With DFT-HSE06, we obtain for double perovskite MgLa2GeO6 (-3% biaxial strain in the (0001) plane, other dimensions held) a calculated band gap E_g of 5.95 eV.